- monoclinic In2Al3P2As3 (space group Cm): HSE06@PBE computed largest eigenvalue gap in the neighborhood of the Fermi level 1.540 eV, computed HOMO-LUMO gap 1.540 eV
- ordered TiTe1.5S0.5, two-dimensional (2D) nanosheet: DFT-PBEsol electron work function 4.99 eV
- monoclinic AgIn(1 0 0) surface (space group C2/m), 12.2-Å-thick slab: DFT-PBEsol electron work function 4.18 eV
- NiIrGe (space group P4/nmm), (001) surface, 18.3 Å film: DFT-PBEsol electron work function 4.97 eV
- monoclinic NbMo2WS3Se5 (space group Pm): DFT (LDA) E_f -0.88 eV/atom
- GeTiO3 (space group R-3), sheet, 2 layers: r²SCAN+rVV10 (remark: doubtful: the cells may differ in a second way, such as a distortion that only some of them made, so their differences needn't come from the stated change) ionization energy 5.60 eV
- Li4RhH4 (space group I4/m), (001) surface, 6.0 Å film: revPBE density of states within about 0.2 eV of the Fermi energy 0.156 states/eV per atom
- trigonal Pb2SnS2Se (space group P3m1): MACE-MPA-0 (machine-learned potential) E_f -0.50 eV/atom
- 1T-germanium(II) iodide, two-dimensional (2D) nanosheet, 4-layer: rev-vdW-DF2 mean nearest-neighbour (NN) spacing 3.017 Å, thickness d from the bottommost to the topmost atom 24.24 Å, average layer-to-layer distance 6.905 Å
- trigonal MgCd4ZnS6 (space group P3m1), silver on the cadmium site (AgCd) (site 3 of 4), 1/16 substitution: MACE-MPA-0 (machine-learned potential) substitution energy 1.44 eV
- fluorite-type cobalt disilicide (space group Fm-3m), platinum on the cobalt site (PtCo), 1/8 substitution: DFT-PBEsol density of states within about 0.4 eV of the Fermi energy 0.320 states/eV per atom
- MgZnO2 (space group R3m): DFT-r2SCAN lattice parameter a 3.228 Å, unit-cell parameter c 15.71 Å